Computed values

hexagonal La2O3, hafnium–oxygen defect pair (Hf_La–O_i), charge +2, spin 1/2, about C1 symmetry, nucleus: La with 7 O at 2.35 to 2.75 Å, 2.75 Å from the atom with the most spin | DD-PBE0 on HSE06 geometries | net spin on the atom (in its Voronoi cell) -0.009 electrons
Si, tin–tellurium defect pair (Sn_Si–Te_Si), charge +1, spin 1/2, about C3v symmetry, nucleus: Si with 4 Si at 2.35 to 2.36 Å, 4.49 Å from the atom with the most spin, mean of 3 alike | HSE06 (remark: probably depends on the cell's size) | net spin on the atom (in its Voronoi cell) 0.002 electrons | net s spin on the atom (in its PAW sphere) 0.001 electrons
zinc-blende GaP (F-43m), Te on P's site next to interstitial H, charge +1, spin 1/2, about Cs symmetry, nucleus: P with 4 Ga at 2.36 Å, 2.36 Å from the atom with the most spin | PBEsol on HSE06 geometries (remark: this charge is never the stable one) | net spin on the atom (in its Voronoi cell) 0.040 electrons
HfZrO4 (Pc), Zn on Hf's site, polar orthorhombic phase, Hf and Zr in alternate (001) planes, charge -1, spin 1/2, about C1 symmetry, nucleus: Hf with 7 O at 2.02 to 2.26 Å, 2.26 Å from the atom with the most spin | PBEsol on HSE06 geometries (remark: this charge is never the stable one) | net spin on the atom (in its Voronoi cell) -0.008 electrons
monoclinic ZrO2 (P21/c), Ga on Zr's site next to a vacancy of O, charge 0, spin 1/2, on the O site with 3 Zr at a mean 2.09 Å, about C1 symmetry, nucleus: Zr with 7 O at 2.06 to 2.29 Å, 3.4 Å from the atom with the most spin | r2SCAN on HSE06 geometries (remark: this charge is never the stable one) | net spin on the atom (in its Voronoi cell) 0.007 electrons
monoclinic HfO2 (P21/c), S on O's site next to interstitial F, charge 0, spin 1/2, on the O site with 3 Hf at a mean 2.08 Å, about C1 symmetry, nucleus: Hf with 6 O at 2.12 to 2.31 Å, 1 F at 2.24 Å and 1 S at 2.45 Å, 2.45 Å from the atom with the most spin | r2SCAN on HSE06 geometries (remark: this charge is never the stable one) | net spin on the atom (in its Voronoi cell) 0.015 electrons
bixbyite In2O3 (Ia-3), Se on O's site, charge +1, spin 1/2, about C1 symmetry, nucleus: Se with 1 O at 2.36 Å and 4 In at 2.42 to 2.90 Å, part of the defect and with the most spin | r2SCAN on HSE06 geometries (remark: this charge is never the stable one) | net spin on the atom (in its Voronoi cell) 0.398 electrons
α-Al2O3, fluorine–hafnium defect pair (F_O–Hf_Al), charge +1, spin 1/2, about C1 symmetry, nucleus: Hf with 5 O at 1.99 to 2.12 Å and 1 F at 2.10 Å, part of the defect and with the most spin | PBEsol on HSE06 geometries | net spin on the atom (in its Voronoi cell) 0.491 electrons